Q: What does r2SCAN+U+rVV10 shifted to the HSE06 gap give for MnHCO3 (P21/c)?
A: The static refractive index n(0) is 1.71, the high-frequency relative permittivity is 2.92, the RI at 589 nm is 1.74, the birefringence in the long-wavelength limit is 0.172, the birefringence value (Δn) at λ = 589 nm is 0.183 and the reciprocal dispersive power is 35.

Q: What does r2SCAN shifted to the HSE06 gap give for SrAlGeH (P3m1)?
A: The static refractive index n(0) is 3.33, the high-frequency relative permittivity is 11.1, the RI at 589 nm is 4.17, the birefringence in the long-wavelength limit is 0.345, the birefringence value (Δn) at λ = 589 nm is 0.561 and the lowest photon energy with direct absorption coefficient α_dir ≥ 1 μm⁻¹ is 1.78 eV.

Task: estimate the r2SCAN+rVV10 shifted to the HSE06 gap result for HoPaS₄ (P2/m).
Answer: static refractive index n(0) 2.45, high-frequency relative permittivity 6.01, RI at 589 nm 2.65, birefringence in the long-wavelength limit 0.292, birefringence value (Δn) at λ = 589 nm 0.353 and lowest photon energy with direct absorption coefficient α_dir ≥ 1 μm⁻¹ 2.72 eV

Q: What does r2SCAN shifted to the HSE06 gap give for RbSrPO₄ (Pnma)?
A: The static refractive index n(0) is 1.66, the high-frequency relative permittivity is 2.74, the RI at 589 nm is 1.67, the birefringence in the long-wavelength limit is 0.009, the birefringence value (Δn) at λ = 589 nm is 0.009 and the reciprocal dispersive power is 75.

Q: What does r2SCAN+rVV10 shifted to the HSE06 gap give for C₁₇H₁₆N₂O₄S (P-1)?
A: The static refractive index n(0) is 1.87, the high-frequency relative permittivity is 3.50, the RI at 589 nm is 1.99, the birefringence in the long-wavelength limit is 0.525, the birefringence value (Δn) at λ = 589 nm is 0.723 and the reciprocal dispersive power is 6.1.

When K2MnV4O12 (P21/c) is measured, the refractive index is 1.96 (ronneburgite, single crystal, at 589 nm, middle principal value).
Task: estimate the r2SCAN+U shifted to the HSE06 gap result for K₂MnV₄O₁₂ (P2₁/c).
Answer: static refractive index n(0) 1.96, high-frequency relative permittivity 3.83, RI at 589 nm 2.05, birefringence in the long-wavelength limit 0.092, birefringence value (Δn) at λ = 589 nm 0.102 and lowest photon energy with direct absorption coefficient α_dir ≥ 1 μm⁻¹ 2.72 eV

Q: What does r2SCAN+rVV10 shifted to the HSE06 gap give for CsLuGeSe₃ (P2₁/m)?
A: The static refractive index n(0) is 2.59, the high-frequency relative permittivity is 6.73, the RI at 589 nm is 3.10, the birefringence in the long-wavelength limit is 0.464, the birefringence value (Δn) at λ = 589 nm is 1.385 and the lowest photon energy with direct absorption coefficient α_dir ≥ 1 μm⁻¹ is 1.69 eV.

Task: estimate the r2SCAN shifted to the HSE06 gap result for Pb₄LuSb₃O₁₃ (R3m).
Answer: static refractive index n(0) 2.18, high-frequency relative permittivity 4.77, RI at 589 nm 2.27, birefringence in the long-wavelength limit 0.012, birefringence value (Δn) at λ = 589 nm 0.016 and lowest photon energy with direct absorption coefficient α_dir ≥ 1 μm⁻¹ 3.06 eV

Task: estimate the r2SCAN shifted to the HSE06 gap result for K₂CoPt₂S₄ (C2/m).
Answer: static refractive index n(0) 2.47, high-frequency relative permittivity 6.10, RI at 589 nm 2.82, birefringence in the long-wavelength limit 0.275, birefringence value (Δn) at λ = 589 nm 0.454 and lowest photon energy with direct absorption coefficient α_dir ≥ 1 μm⁻¹ 2.19 eV

Task: estimate the r2SCAN shifted to the HSE06 gap result for SrLa3MgAlO8 (Amm2).
Answer: static refractive index n(0) 1.99, high-frequency relative permittivity 3.97, RI at 589 nm 2.03, birefringence in the long-wavelength limit 0.058, birefringence value (Δn) at λ = 589 nm 0.060 and reciprocal dispersive power 41

Task: estimate the r2SCAN+rVV10 shifted to the HSE06 gap result for C₂₀H₈F₁₀O₄ (P-1).
Answer: static refractive index n(0) 1.75, high-frequency relative permittivity 3.05, RI at 589 nm 1.82, birefringence in the long-wavelength limit 0.233, birefringence value (Δn) at λ = 589 nm 0.304 and reciprocal dispersive power 12

Q: What does r2SCAN+rVV10 shifted to the HSE06 gap give for C₃H₆S₄ (P2₁/c)?
A: The static refractive index n(0) is 1.97, the high-frequency relative permittivity is 3.88, the RI at 589 nm is 2.02, the birefringence in the long-wavelength limit is 0.112, the birefringence value (Δn) at λ = 589 nm is 0.135 and the reciprocal dispersive power is 27.

Q: What does r2SCAN shifted to the HSE06 gap give for SrAgW₂O₈ (P-1)?
A: The static refractive index n(0) is 2.40, the high-frequency relative permittivity is 5.75, the birefringence in the long-wavelength limit is 0.874, the birefringence value (Δn) at λ = 589 nm is 0.584, the lowest photon energy with direct absorption coefficient α_dir ≥ 1 μm⁻¹ is 1.89 eV and the calculated onset energy in excess of the band gap Eg is 0.25 eV.

Q: What does r2SCAN+rVV10 shifted to the HSE06 gap give for RbTl(SeH)2 (I4/m)?
A: The static refractive index n(0) is 2.36, the high-frequency relative permittivity is 5.57, the RI at 589 nm is 2.57, the birefringence in the long-wavelength limit is 0.096, the birefringence value (Δn) at λ = 589 nm is 0.101 and the lowest photon energy with direct absorption coefficient α_dir ≥ 1 μm⁻¹ is 2.76 eV.

Q: What does r2SCAN+rVV10 shifted to the HSE06 gap give for La₂AuGaTe₅ (Cmc2₁)?
A: The static refractive index n(0) is 3.67, the high-frequency relative permittivity is 13.5, the RI at 589 nm is 4.03, the birefringence in the long-wavelength limit is 0.183, the birefringence value (Δn) at λ = 589 nm is 0.171 and the lowest photon energy with direct absorption coefficient α_dir ≥ 1 μm⁻¹ is 0.55 eV.

Q: What does r2SCAN+rVV10 shifted to the HSE06 gap give for Cd₂As₃I (C2/c)?
A: The static refractive index n(0) is 3.14, the high-frequency relative permittivity is 9.84, the RI at 589 nm is 3.87, the birefringence in the long-wavelength limit is 0.101, the birefringence value (Δn) at λ = 589 nm is 0.486 and the lowest photon energy with direct absorption coefficient α_dir ≥ 1 μm⁻¹ is 1.87 eV.

Task: estimate the r2SCAN shifted to the HSE06 gap result for Pr₃ReO₈ (P2₁/c).
Answer: static refractive index n(0) 2.31, high-frequency relative permittivity 5.34, RI at 589 nm 2.44, birefringence in the long-wavelength limit 0.040, birefringence value (Δn) at λ = 589 nm 0.049 and reciprocal dispersive power 12

Q: What does r2SCAN+rVV10 shifted to the HSE06 gap give for NbOIBrCl (C2)?
A: The static refractive index n(0) is 2.39, the high-frequency relative permittivity is 5.72, the RI at 589 nm is 2.81, the birefringence in the long-wavelength limit is 0.291, the birefringence value (Δn) at λ = 589 nm is 0.652 and the lowest photon energy with direct absorption coefficient α_dir ≥ 1 μm⁻¹ is 2.20 eV.

Q: What does r2SCAN+rVV10 shifted to the HSE06 gap give for YBi₃Se₆ (P2₁/m)?
A: The static refractive index n(0) is 3.48, the high-frequency relative permittivity is 12.1, the RI at 589 nm is 4.43, the birefringence in the long-wavelength limit is 0.134, the birefringence value (Δn) at λ = 589 nm is 0.254 and the lowest photon energy with direct absorption coefficient α_dir ≥ 1 μm⁻¹ is 1.64 eV.

Q: What does r2SCAN shifted to the HSE06 gap give for cubic K2SiH6 (Fm-3m)?
A: The static refractive index n(0) is 1.69, the high-frequency relative permittivity is 2.85, the RI at 589 nm is 1.72, the reciprocal dispersive power is 30, the lowest photon energy with direct absorption coefficient α_dir ≥ 1 μm⁻¹ is 4.46 eV and the calculated onset energy in excess of the band gap Eg is 1.35 eV.

Q: What does r2SCAN shifted to the HSE06 gap give for RbHgScF₆ (P312)?
A: The static refractive index n(0) is 1.47, the high-frequency relative permittivity is 2.15, the RI at 589 nm is 1.48, the birefringence in the long-wavelength limit is 0.036, the birefringence value (Δn) at λ = 589 nm is 0.039 and the reciprocal dispersive power is 58.

Q: What does r2SCAN shifted to the HSE06 gap give for Zn₂GeSiN₄ (I-4)?
A: The static refractive index n(0) is 2.17, the high-frequency relative permittivity is 4.73, the RI at 589 nm is 2.22, the birefringence in the long-wavelength limit is 0.006, the birefringence value (Δn) at λ = 589 nm is 0.005 and the reciprocal dispersive power is 33.

Task: estimate the r2SCAN shifted to the HSE06 gap result for NaPbScF₆ (P-31c).
Answer: static refractive index n(0) 1.56, high-frequency relative permittivity 2.42, RI at 589 nm 1.57, birefringence in the long-wavelength limit 0.006, birefringence value (Δn) at λ = 589 nm 0.006 and reciprocal dispersive power 48

Q: What does r2SCAN shifted to the HSE06 gap give for Rb₂PtF₄ (P4/mmm)?
A: The static refractive index n(0) is 1.55, the high-frequency relative permittivity is 2.41, the RI at 589 nm is 1.57, the birefringence in the long-wavelength limit is 0.049, the birefringence value (Δn) at λ = 589 nm is 0.062 and the reciprocal dispersive power is 45.

Q: What does r2SCAN shifted to the HSE06 gap give for Ce₂Np₂N₇ (Fd-3m)?
A: The static refractive index n(0) is 3.25, the high-frequency relative permittivity is 10.6, the RI at 589 nm is 3.83, the lowest photon energy with direct absorption coefficient α_dir ≥ 1 μm⁻¹ is 2.01 eV, the calculated onset energy in excess of the band gap Eg is 0.39 eV and the lowest photon energy with direct absorption coefficient α_dir ≥ 10 μm⁻¹ is 2.63 eV.

Task: estimate the r2SCAN+rVV10 shifted to the HSE06 gap result for Pa₂O₃Br₄ (C2/m).
Answer: static refractive index n(0) 2.23, high-frequency relative permittivity 4.95, RI at 589 nm 2.35, birefringence in the long-wavelength limit 0.128, birefringence value (Δn) at λ = 589 nm 0.187 and reciprocal dispersive power 12

Q: What does r2SCAN+rVV10 shifted to the HSE06 gap give for Pt₂IrO₆ (C2/m)?
A: The static refractive index n(0) is 2.88, the high-frequency relative permittivity is 8.32, the RI at 589 nm is 3.46, the birefringence in the long-wavelength limit is 0.981, the birefringence value (Δn) at λ = 589 nm is 1.247 and the lowest photon energy with direct absorption coefficient α_dir ≥ 1 μm⁻¹ is 1.83 eV.

Task: estimate the r2SCAN+U shifted to the HSE06 gap result for MnAs₂O₆ (P-31m).
Answer: static refractive index n(0) 1.90, high-frequency relative permittivity 3.62, RI at 589 nm 1.93, birefringence in the long-wavelength limit 0.062, birefringence value (Δn) at λ = 589 nm 0.064 and reciprocal dispersive power 44

Q: What does r2SCAN+U shifted to the HSE06 gap give for Fr3Ni2F7 (I4/mmm)?
A: The static refractive index n(0) is 1.64, the high-frequency relative permittivity is 2.69, the RI at 589 nm is 1.65, the birefringence in the long-wavelength limit is 0.000, the birefringence value (Δn) at λ = 589 nm is 0.001 and the reciprocal dispersive power is 68.

Q: What does r2SCAN shifted to the HSE06 gap + SOC give for Tl₂PbMo₂O₈ (R-3m)?
A: The static refractive index n(0) is 2.17, the high-frequency relative permittivity is 4.72, the RI at 589 nm is 2.25, the birefringence in the long-wavelength limit is 0.012, the birefringence value (Δn) at λ = 589 nm is 0.029 and the reciprocal dispersive power is 20.

Q: What does r2SCAN shifted to the HSE06 gap give for Cs4B9S9 (P-1)?
A: The static refractive index n(0) is 1.92, the high-frequency relative permittivity is 3.70, the RI at 589 nm is 1.98, the birefringence in the long-wavelength limit is 0.014, the birefringence value (Δn) at λ = 589 nm is 0.016 and the reciprocal dispersive power is 23.

Task: estimate the r2SCAN+rVV10 shifted to the HSE06 gap result for C18H10N2SSe (Pmn21).
Answer: static refractive index n(0) 2.05, high-frequency relative permittivity 4.20, RI at 589 nm 2.17, birefringence in the long-wavelength limit 0.426, birefringence value (Δn) at λ = 589 nm 0.518 and reciprocal dispersive power 9.4